Simulation summary

crystal	symmetry	measured	theory	result
Ti3MnZn2C	Fd-3m	-	DFT (r2SCAN)	density 5.87 g/cm³; energy above competing phases 24 meV/atom; cohesive energy 4.43 eV/atom; states at Fermi level 0.57 per eV per atom
hexagonal B2O3 (boric oxide)	No. 169	B2O3 (amorphous): density = 1.81 g/cm³ (quenched glass); B2O3 (phase not stated): cohesive energy = 3145.7 kJ/mol (298.15 K, enthalpy of atomisation at 298 K)	DFT (r2SCAN)	density 3.22 g/cm³; cohesive energy 6.64 eV/atom
Tm5OsTe4	I4/m	-	r2SCAN+rVV10	density 9.24 g/cm³; energy above competing phases 31 meV/atom; states at Fermi level 0.48 per eV per atom
hexagonal Hf2SeBr2	No. 194	-	r2SCAN+D4	density 8.77 g/cm³; energy above competing phases 23 meV/atom; states at Fermi level 0.03 per eV per atom
orthorhombic potassium actinium germanide (KAcGe)	No. 62	-	DFT (r2SCAN)	density 5.05 g/cm³; energy above competing phases 99 meV/atom; cohesive energy 3.22 eV/atom
triclinic CoCuB2O5	No. 2	-	r2SCAN+U	density 4.18 g/cm³; energy above competing phases 73 meV/atom
triclinic InCoTeO5	No. 2	-	r2SCAN+U+rVV10	density 6.51 g/cm³; energy above competing phases 92 meV/atom
orthorhombic aluminum ruthenium oxide (Al2RuO6)	No. 60	-	DFT (r2SCAN)	density 4.98 g/cm³; energy above competing phases 60 meV/atom; cohesive energy 5.58 eV/atom; states at Fermi level 0.11 per eV per atom
orthorhombic niobium carbide (Nb3C)	No. 31	-	DFT (r2SCAN)	density 7.99 g/cm³; energy above competing phases 25 meV/atom; cohesive energy 7.15 eV/atom; states at Fermi level 0.52 per eV per atom
orthorhombic Mn3Se2S	No. 63	-	r2SCAN+rVV10	density 5.30 g/cm³; energy above competing phases 6 meV/atom; cohesive energy 4.13 eV/atom
hexagonal Zr4Mo3Tc5 intermetallic	No. 187	-	DFT (r2SCAN)	density 9.04 g/cm³; cohesive energy 6.17 eV/atom; states at Fermi level 1.138 per eV per atom
trigonal Te2S	No. 156	-	r2SCAN+rVV10	density 5.57 g/cm³; energy above competing phases 77 meV/atom; cohesive energy 2.62 eV/atom
cubic titanium vanadium nitride (Ti3VN4)	No. 221	-	r2SCAN-L	density 5.53 g/cm³; states at Fermi level 0.32 per eV per atom
NbO(PO4)	C2/m	-	DFT (r2SCAN)	density 3.63 g/cm³; energy above competing phases 40 meV/atom; cohesive energy 6.09 eV/atom
orthorhombic Sr4N2S	No. 62	-	DFT (r2SCAN)	density 4.29 g/cm³; cohesive energy 4.03 eV/atom
triclinic MnHgCu3SbO6	No. 1	-	r2SCAN+U	density 6.87 g/cm³; energy above competing phases 91 meV/atom
orthorhombic HfSi2N4	No. 62	-	r2SCAN+rVV10	density 5.89 g/cm³; energy above competing phases 60 meV/atom; cohesive energy 6.56 eV/atom
orthorhombic CuGaO2 (copper(I) gallium oxide)	No. 33	CuGaO2 (R-3m): density = 6.034 g/cm³ (X-ray)	DFT (r2SCAN)	density 5.76 g/cm³; energy above competing phases 174 meV/atom; cohesive energy 4.44 eV/atom
rhombohedral Sb4Te2S	No. 166	-	vdW-DF3-opt2	density 6.12 g/cm³; energy above competing phases 10 meV/atom; states at Fermi level 0.02 per eV per atom
orthorhombic niobium vanadium oxide (Nb2VO4)	No. 60	-	r2SCAN+U	density 6.21 g/cm³
Sr2Fe3O6Te	I4/mmm	-	DFT (r2SCAN)	density 3.99 g/cm³; energy above competing phases 20 meV/atom; cohesive energy 5.11 eV/atom
tetragonal NbCo2 intermetallic	No. 123	-	r2SCAN+rVV10	density 8.86 g/cm³; energy above competing phases 66 meV/atom; cohesive energy 5.60 eV/atom; states at Fermi level 0.52 per eV per atom
gamma-C2S	No. 62	density = 2.94 g/cm³ (γ, olivine type)	DFT (r2SCAN)	density 2.98 g/cm³; energy above competing phases -24 meV/atom; cohesive energy 6.21 eV/atom
ZrNiAg2	P-1	-	DFT (r2SCAN)	density 8.95 g/cm³; energy above competing phases 14 meV/atom; cohesive energy 4.23 eV/atom; states at Fermi level 0.50 per eV per atom